First-principles data

1. OH-terminated amorphous SiO₂ (4.1 OH nm⁻²), reaction O-H* + HfCp(OMe)3 → O-Hf(C5H5)(OMe)2* + MeOH (HfCp(OMe)3 = (cyclopentadienyl)trimethoxohafnium), 1.45 nm² supercell, gas pressure 10 Pa: transition-state theory on ωB97M-V//r2SCAN+rVV10 (remark: r2SCAN+rVV10 missed its lab check on sticking probabilities; one patch of a glass that a learned potential made; the slab has a lower form) log10 of the net rate per site in s⁻¹ at 150 °C, ignoring competing reactions 4.1, log10 of the net rate per site in s⁻¹ at 250 °C, ignoring competing reactions 4.0, log10 of the net rate per site in s⁻¹ at 350 °C, ignoring competing reactions 3.1, log10 of the net rate per site in s⁻¹ at 450 °C, ignoring competing reactions 1.9